Crystal; Space group; Theory; Result
LiPt2Al; I4/mmm, tetragonal; r2SCAN meta-GGA; "D(E_F) with spin-orbit interaction 0.17 per eV per atom; SOC-corrected cohesive energy 4.85 eV/atom"
La2Rh3PtSn4; P-4m2, tetragonal; r2SCAN meta-GGA; D(E_F) with spin-orbit interaction 0.74 per eV per atom
Pd4Sn; Fdd2, orthorhombic; r2SCAN meta-GGA; D(E_F) with spin-orbit interaction 0.46 per eV per atom
Tl5Cd3Cl12; P-62m, hexagonal; r²SCAN+rVV10; D(E_F) with spin-orbit interaction 0.25 per eV per atom
NiRhTe4; C2/m, monoclinic; r²SCAN+rVV10; D(E_F) with spin-orbit interaction 0.35 per eV per atom
BaAu2InS4; I222, orthorhombic; r²SCAN+rVV10; D(E_F) with spin-orbit interaction 0.33 per eV per atom
Au5AlBi; P4/mmm, tetragonal; r2SCAN meta-GGA; D(E_F) with spin-orbit interaction 0.35 per eV per atom
ScRh6Ir; P4/mmm, tetragonal; r2SCAN meta-GGA; "D(E_F) with spin-orbit interaction 1.02 per eV per atom; SOC-corrected cohesive energy 5.55 eV/atom"